At the r2SCAN meta-GGA level, the (10-1) surface of Ag8In3 (space group P21/m) shows a surface energy σ of 0.8 J m⁻². According to r2SCAN+rVV10, the (101) Mg$_4$NiRh surface (space group I422) (no spin) has a surface energy σ of 1.4 J m⁻². According to r2SCAN meta-GGA, a (100)-oriented orthorhombic AuLa3N surface (space group Pnma, no. 62) has a surface energy σ of 0.8 J m⁻². According to r2SCAN meta-GGA, the (101) LaPt$_2$Zn$_4$ surface (space group P4$_2$/mnm) has a surface energy σ of 1.3 J m⁻². At the r2SCAN meta-GGA level, the (120) AgCu$_7$Ga$_8$O$_{16}$ surface (space group P1) (remark: may be polar) shows a surface energy σ of 0.9 J m⁻². At the r2SCAN+rVV10 level, the (100) AgZnGaTe$_3$ surface (space group Cm) (remark: may be polar) shows a surface energy σ of 0.5 J m⁻². At the r2SCAN meta-GGA level, the (001) Hf$_8$C$_2$N$_3$ surface (space group C2/m) shows a surface energy σ of 2.3 J m⁻². According to r2SCAN meta-GGA, the (001) surface of Ni3Pt4Zn (space group I4/mmm) has a surface energy σ of 2.1 J m⁻². At the r2SCAN meta-GGA level, the (100) BiIn$_7$Si$_8$O$_{28}$ surface (space group C2) shows a surface energy σ of 1.1 J m⁻². According to r2SCAN meta-GGA, the (11$\bar{2}$1) BaNb$_4$O$_{11}$ surface (space group P6$_3$22) has a surface energy σ of 0.8 J m⁻². According to r2SCAN meta-GGA, the (211) Co$_5$Ru$_{11}$ surface (space group P4/mmm) (remark: perhaps lowered by a distortion) has a surface energy σ of 2.4 J m⁻². At the r2SCAN+U+rVV10 level, the (10$\bar{1}$) Ca$_2$TaMoO$_6$ surface (space group P2$_1$/m) shows a surface energy σ of 1.6 J m⁻². At the r2SCAN meta-GGA level, the (011) MgNiAl$_4$ surface (space group Pmma) (no spin) shows a surface energy σ of 1.1 J m⁻². According to r2SCAN+rVV10, the (0001) Sb$_4$Te$_3$Se$_3$ surface (space group R3m) has a surface energy σ of 0.2 J m⁻². According to r2SCAN+rVV10, the (131) Y$_3$N$_2$ surface (space group C2/m) has a surface energy σ of 1.2 J m⁻². At the r2SCAN meta-GGA level, the (31-1) surface of GaGeO3 (space group C2/c) shows a surface energy σ of 0.2 J m⁻².